Computed values

r2SCAN gives tetragonal Ba₃Ti₂S₆ (I4/mmm, No. 139) (+1% biaxial strain in the (001) plane) a DOS within ~0.4 eV of EF of 0.548 states/eV per atom, a spin polarization around the Fermi energy of 72.14 % and a largest single-site spin moment (m_max) of 0.648 Bohr magnetons.

optB86b-vdW predicts that orthorhombic TaTi₂Ni₆Al₃ (Immm, No. 71) has a DOS within ~0.4 eV of EF of 0.746 states/eV per atom.

PBEsol predicts that Sr4Ir4AlSnSi2 (I4mm) has a DOS within ~0.4 eV of EF of 0.515 states/eV per atom, a modulus of rigidity (Hill average) of 39.20 GPa, a Hill Young's modulus EH of 94.22 GPa, a max. Γ phonon freq. (computed cell) of 366.3 cm^-1, an energy relative to the composition-weighted average of Sr₂Ir₂AlSi and Sr₂Ir₂SnSi in their P4mm forms of 1.914 meV atom⁻¹ and a νH of 0.202.

AM05+U gives orthorhombic ZnVAlO₄ (Imma, No. 74) (remark: doubtful: the run may have ended in a false, metastable or unconverged electronic or spin state) a DOS within ~0.4 eV of EF of 0.237 states/eV per atom and a spin polarization around the Fermi energy of 100 %.

rVV10 predicts that orthorhombic ordered HfTe₀.₅Se₀.₅ (Imma, No. 74) has a DOS within ~0.4 eV of EF of 0.671 states/eV per atom, a modulus of rigidity (Hill average) of 27.11 GPa, a Hill Young's modulus EH of 67.96 GPa, a max. Γ phonon freq. (computed cell) of 181.6 cm^-1, an energy relative to the composition-weighted average of HfTe and HfSe in their P4/nmm forms of 11.29 meV atom⁻¹ and a νH of 0.254.

PBEsol+SOC predicts that tetragonal Sc₆Co₄NiPd (I4/mmm, No. 139) has a DOS within ~0.4 eV of EF of 0.593 states/eV per atom, a largest single-site spin moment (m_max) of 0.649 Bohr magnetons and a magnitude of the largest atomic orbital magnetic moment of 0.034 Bohr magnetons.

PBEsol gives Sc6AlFeO2 (Fm-3m) a DOS within ~0.4 eV of EF of 0.883 states/eV per atom, a spin polarization around the Fermi energy of -24.56 %, a modulus of rigidity (Hill average) of 72.91 GPa, a Hill Young's modulus EH of 179.4 GPa, a max. Γ phonon freq. (computed cell) of 492.2 cm^-1 and a largest single-site spin moment (m_max) of 2.641 Bohr magnetons.

r2SCAN predicts that monoclinic Zr₆Ga₂FeN₃ (C2/m, No. 12) has a DOS within ~0.4 eV of EF of 0.382 states/eV per atom, a spin polarization around the Fermi energy of 11.14 % and a largest single-site spin moment (m_max) of 2.805 Bohr magnetons.

AM05 predicts that In2Ga5N4As3 (Cm) has a DOS within ~0.4 eV of EF of 0.075 states/eV per atom.

TASK gives rhombohedral Ga₇NAs₆ (R3m, No. 160) (on the lattice of Ga7NP6) a DOS within ~0.4 eV of EF of 0.026 states/eV per atom.

r2SCAN predicts that hexagonal zirconium dialuminide (ZrAl₂) (P6/mmm, No. 191) has a DOS within ~0.4 eV of EF of 0.411 states/eV per atom and a max. Γ phonon freq. (computed cell) of 417.6 cm^-1.

PBEsol gives orthorhombic Ti₃V₂WRh₃Ga₃ (Imm2, No. 44) a DOS within ~0.4 eV of EF of 0.640 states/eV per atom, a spin polarization around the Fermi energy of -5.71 %, a modulus of rigidity (Hill average) of 80.72 GPa, a Hill Young's modulus EH of 211.7 GPa, a max. Γ phonon freq. (computed cell) of 285.0 cm^-1 and a largest single-site spin moment (m_max) of 2.261 Bohr magnetons.

PBEsol+SOC predicts that orthorhombic Cr₂Ru₃Ir₃ (Fmmm, No. 69) has a DOS within ~0.4 eV of EF of 1.014 states/eV per atom, a largest single-site spin moment (m_max) of 1.277 Bohr magnetons and a magnitude of the largest atomic orbital magnetic moment of 0.031 Bohr magnetons.

LDA predicts that CaZnCdGaAl (C2) has a DOS within ~0.4 eV of EF of 0.331 states/eV per atom.

LDA predicts that tetragonal TiPd₃ (I4/mmm, No. 139) has a DOS within ~0.4 eV of EF of 0.643 states/eV per atom.

rVV10 gives trigonal HfMo₃Se₂Te₆ (P3m1, No. 156) a DOS within ~0.4 eV of EF of 0.294 states/eV per atom, a modulus of rigidity (Hill average) of 19.18 GPa, a Hill Young's modulus EH of 49.31 GPa, an elastic stiffness c11 of 92.25 GPa, an elastic stiffness c12 of 37.44 GPa and an elastic stiffness c13 of 15.35 GPa.

TM gives A15 Mo₃Ga (Pm3̄n, No. 223) a DOS within ~0.4 eV of EF of 0.435 states/eV per atom.

vdW-DF2 gives tetragonal Ba₄Ga₄Al₃Si (I4̄2m, No. 121) (remark: doubtful) a DOS within ~0.4 eV of EF of 0.439 states/eV per atom.

PBEsol+U gives orthorhombic Cd₂Gd₂NiPtGe₄ (C222, No. 21) a DOS within ~0.4 eV of EF of 0.273 states/eV per atom, a spin polarization around the Fermi energy of 0.58 % and a largest single-site spin moment (m_max) of 6.921 Bohr magnetons.

r2SCAN predicts that Ba2Y2Zn3Ag5 (P1) has a DOS within ~0.4 eV of EF of 0.648 states/eV per atom, a max. Γ phonon freq. (computed cell) of 163.5 cm^-1 and an energy relative to the composition-weighted average of BaYZn₄ and BaYAg₄ in their Immm forms of -5.427 meV atom⁻¹.

vdW-DF3-opt1 predicts that triclinic Ba₄Cd (P1̄, No. 2) has a DOS within ~0.4 eV of EF of 1.356 states/eV per atom.

PBEsol+D3(BJ) gives orthorhombic CaCdCu₄O₆ (Pmm2, No. 25) a DOS within ~0.4 eV of EF of 0.292 states/eV per atom.

LDA gives hexagonal TiTaNb₄N₆ (P6̄m2, No. 187) a DOS within ~0.4 eV of EF of 0.286 states/eV per atom.

PBEsol gives orthorhombic Cr₂NiAu₃Pd₂ (Fmmm, No. 69) a DOS within ~0.4 eV of EF of 0.859 states/eV per atom, a spin polarization around the Fermi energy of 80.42 %, a modulus of rigidity (Hill average) of 69.11 GPa, a Hill Young's modulus EH of 183.5 GPa, a max. Γ phonon freq. (computed cell) of 233.0 cm^-1 and a largest single-site spin moment (m_max) of 3.334 Bohr magnetons.

LAK predicts that monoclinic Al₄PtNi (P2/m, No. 10) has a DOS within ~0.4 eV of EF of 0.311 states/eV per atom.

HSE06 gives monoclinic Rh₄IrPtCu₆ (Cm, No. 8) a DOS within ~0.4 eV of EF of 0.638 states/eV per atom.

optB88-vdW predicts that Re2FeAl (Pmmm) has a DOS within ~0.4 eV of EF of 0.851 states/eV per atom, a spin polarization around the Fermi energy of 7.87 % and a largest single-site spin moment (m_max) of 1.041 Bohr magnetons.

PBEsol gives tetragonal Ta₂Mn (I4/mcm, No. 140) a DOS within ~0.4 eV of EF of 1.245 states/eV per atom, a spin polarization around the Fermi energy of 1.47 %, a modulus of rigidity (Hill average) of 44.82 GPa, a Hill Young's modulus EH of 126.0 GPa, an elastic stiffness c11 of 291.1 GPa and an elastic stiffness c12 of 201.7 GPa.

TASK gives HfPd2Al (P63/mmc) a DOS within ~0.4 eV of EF of 0.425 states/eV per atom.

r2SCAN gives Mg4Pt3AuGa2 (C2) a DOS within ~0.4 eV of EF of 0.298 states/eV per atom.

vdW-DF-cx predicts that trigonal Ti₆CN₅ (P3̄1m, No. 162) has a DOS within ~0.4 eV of EF of 0.347 states/eV per atom.

HSE06 predicts that orthorhombic ordered Hf₀.₂₅Zr₀.₇₅Ag₂ (Immm, No. 71) has a DOS within ~0.4 eV of EF of 0.370 states/eV per atom.